Calculated properties

AlBiO3 (space group R-3, rhombohedral), +2.4% equibiaxial strain in (0001), other strain components zero; PBEsol+D3 (remark: doubtful: it relaxed to a cell whose proportions differ from the given one's by over 8%); energy relative to the unstrained structure 14.01 meV per atom; mean in-plane normal stress in the tension-positive convention 6.759 GPa
Ti2TaVGe2Si6 (space group C2, monoclinic), -3% strain along the [010] axis, no transverse cell relaxation; PET-OMat-S (machine-learned potential); energy relative to the unstrained structure 11.82 meV per atom; uniaxial stress (+ tensile, − compressive) -9.209 GPa
KNbO3 (space group Pm-3m, cubic), uniaxially strained by -2.4% along [111]; rev-vdW-DF2; energy relative to the unstrained structure 5.737 meV per atom; uniaxial stress (+ tensile, − compressive) -5.872 GPa
MgTiO3 (space group C2/m, monoclinic), +3% equibiaxial strain in (001), other strain components zero; MACE-MPA-0+D3(BJ) (machine-learned potential); energy relative to the unstrained structure 20.52 meV per atom; mean in-plane normal stress in the tension-positive convention 9.489 GPa
Bi3SbTe6 (space group Pm, monoclinic), +4.5% equibiaxial strain in (001), other strain components zero; MACE-MPA-0+D3(BJ) (machine-learned potential); energy relative to the unstrained structure 34.52 meV per atom; mean in-plane normal stress in the tension-positive convention 3.317 GPa
trigonal Cs3Sb2Br9 (space group P-3m1, trigonal), uniaxially strained by +2% along [1-100]; PBE; energy relative to the unstrained structure 0.508 meV per atom; uniaxial stress (+ tensile, − compressive) 0.203 GPa
ordered SrHf0.5Ti0.5O3 (space group P4/mmm, tetragonal), +1% strain along the [100] axis, no transverse cell relaxation; PET-OMat-S (machine-learned potential); energy relative to the unstrained structure 1.231 meV per atom; uniaxial stress (+ tensile, − compressive) 2.923 GPa
zinc-blende BN, +3% equibiaxial strain in (111), other strain components zero; GFN1-xTB (tight binding); energy relative to the unstrained structure 32.74 meV per atom; mean in-plane normal stress in the tension-positive convention 27.72 GPa